* RbPtCrF6 in F-43m: r2SCAN+U maximum local magnetic moment 2.52 μB, saturation magnetic polarisation J_s 0.41 T, energy gain of the FM state over the most stable alternative spin configuration 31 meV per magnetic atom
* Ti4VS5 in P-6m2: r2SCAN meta-GGA maximum local magnetic moment 1.75 μB, saturation magnetic polarisation J_s 0.00 T, Fermi-level spin polarization magnitude 0.0 %, energy gain of the FM state over the most stable alternative spin configuration -142 meV per magnetic atom
* RuPd2Be3 in P4/mmm: r2SCAN meta-GGA magnetic moment 0.00 μB/atom
* In2Se2S in I41md: HSEsol volume per atom 33.0 Å^3/atom
* FeClF2 in Cc: r2SCAN+U maximum local magnetic moment 3.99 μB, saturation magnetic polarisation J_s 0.00 T, energy gain of the FM state over the most stable alternative spin configuration -55 meV per magnetic atom
* Zr2Sn3O10 in C2/m: HSE06 hybrid DFT computed E_g 4.98 eV
* Ba2Sr2Ru2O9 in P321: a learned potential, on a structure that the potential relaxed and DFT didn't V_MLIP (MLIP-relaxed geometry, not DFT-relaxed) 14.30 Å^3/atom, formation energy from a machine-learning potential on its own relaxed structure without DFT relaxation -2.251 eV/atom, MLIP energy above competing phases (MLIP-relaxed structure, no DFT relaxation) 24 meV atom⁻¹
* NaBiO3 in Pnna: HSE06 hybrid DFT computed minimum direct band gap 1.98 eV
* CsIO4 in Pnma: r2SCAN meta-GGA mass per unit volume 4.22 g/cm³, ΔE vs. competing phases 108 meV atom⁻¹, atomization energy per atom 2.96 eV/atom; vs measured: density 4.259 g/cm³ (H0_4)
* Ba8Hg2O7I2 in C222: r2SCAN meta-GGA volume per atom 31.1 Å^3/atom
* NbV2O6 in Pmn21: PBE+U maximum local magnetic moment 1.18 μB, saturation magnetic polarisation J_s 0.35 T, Fermi-level spin polarization magnitude 100 %
* ThAsN in P4/nmm: r2SCAN meta-GGA volume per atom 18.1 Å^3/atom
* Li2V5O13 in P1: r2SCAN+U volume per atom 13.7 Å^3/atom
* TlCuF3 in I4/mcm, element: Cu: PBEsol+U+V (U and V by linear response) PBEsol+U+V max. site moment 0.79 μB
* OsSbSe in P21/c: r2SCAN with spin-orbit coupling electronic band gap E_g at the r²SCAN+SOC level 1.12 eV
* LiNiN in P21/c: a learned potential, on a structure that the potential relaxed and DFT didn't V_MLIP (MLIP-relaxed geometry, not DFT-relaxed) 9.44 Å^3/atom, formation energy from a machine-learning potential on its own relaxed structure without DFT relaxation -0.201 eV/atom, MLIP energy above competing phases (MLIP-relaxed structure, no DFT relaxation) 69 meV atom⁻¹